DFT results

formula  symmetry  system  experimental value  functional  formation energy from the elements [eV per atom]
orthorhombic Au1 Li3 S2  #72  -  -  r2SCAN+rVV10  -1.16
tetragonal Cu2 Ga2 La1  #139  -  -  DFT-r2SCAN  -0.48
cubic Cl6 Eu1 Li1 Rb2  #225  -  -  DFT-r2SCAN  -2.25
monoclinic Br5 Cs2 Sr1 Tl1  #12  -  -  DFT-r2SCAN  -1.91
monoclinic B10 Ca3 Mn2  #10  without spin polarization  -  DFT-r2SCAN  -0.26
orthorhombic Al1 O4 P1  #21  -  Al1 O4 P1 (phase not stated): formation enthalpy -1733.8 kJ/mol (single crystal, 298 K)  DFT-HSE06  -2.76
tetragonal Nb1 Ru1 Ti2  #123  -  -  DFT-r2SCAN  -0.40
tetragonal P2 Rh2 Th1  #129  -  -  DFT-r2SCAN  -1.25
hexagonal Ho1 Ni1 Se1  #194  -  -  DFT-r2SCAN  -1.11
trigonal Ag1 P2 Se6 Tm1  #163  -  -  r2SCAN+rVV10  -0.67
RaO  Fm-3m  -  -  r2SCAN+rVV10  -2.60
orthorhombic Fe1 O4 V1  #62  -  Fe1 O4 V1 (P-1): formation enthalpy -277.72 kcal/mol (298 K)  r2SCAN+U  -2.06